Computed values

We ran DD-RSH-CAM on a La$_\text{Ba}$ center in monoclinic BaW$_2$TeO$_9$ [No. 4] (remark: further charges may be stable) and found that its charge-state transition level (0/+) referenced to the VBM is 4.40 eV and its charge-state transition level (0/+) under the CBM is 1.37 eV.
We ran r2SCAN+rVV10 with HSE06 band edges on a F$_\text{Se}$ center in monoclinic Bi$_2$Se$_3$ [No. 12] (Wyckoff 4i, at 0.43 0 0.14 in direct coordinates) and found that its charge-state transition level (0/+) referenced to the VBM is 0.84 eV and its charge-state transition level (0/+) under the CBM is 0.00 eV.
When a Co$_\text{Zn}$ center in monoclinic ordered ZnSiAs$_{1.5}$P$_{0.5}$ [No. 5] is calculated with r2SCAN with HSE06 band edges, the charge-state transition level (-/0) referenced to the VBM is 1.17 eV and the charge-state transition level (-/0) under the CBM is 0.62 eV.
We ran r2SCAN with HSE06 band edges on interstitial H in Al2O3 [Pbcn] and found that its charge-state transition level (-/+) referenced to the VBM is 5.49 eV and its charge-state transition level (-/+) under the CBM is 2.00 eV.
We ran r2SCAN with HSE06 band edges on a Cl$_\text{O}$ center in monoclinic ZrO$_2$ [No. 14] (atomic position 4e: 0.43, 0.17, 0.66) (remark: further charges may be stable) and found that its charge-state transition level (0/+) referenced to the VBM is 4.81 eV and its charge-state transition level (0/+) under the CBM is 0.40 eV.
When the point defect V<sub>Zn</sub> in AlZnLa<sub>3</sub>S<sub>7</sub> [P6<sub>3</sub>] is calculated with HSE06 hybrid DFT (remark: further charges may be stable), the charge-state transition level (0/2+) referenced to the VBM is 0.83 eV, the charge-state transition level (0/2+) under the CBM is 2.48 eV, the charge-state transition level (2-/0) referenced to the VBM is 1.09 eV and the charge-state transition level (2-/0) under the CBM is 2.22 eV.
When a V$_\text{As}$ center in monoclinic LaAs$_2$ [No. 14] (atomic position 4e: 0.46, 0.15, 0.67) is calculated with HSE06 hybrid DFT (remark: further charges may be stable), the charge-state transition level (0/+) referenced to the VBM is 0.39 eV and the charge-state transition level (0/+) under the CBM is 0.01 eV.
We ran r2SCAN with HSE06 band edges on a S$_\text{N}$ center in tetragonal Li$_8$N$_2$Se [No. 109] and found that its charge-state transition level (0/+) referenced to the VBM is 2.99 eV and its charge-state transition level (0/+) under the CBM is 0.01 eV.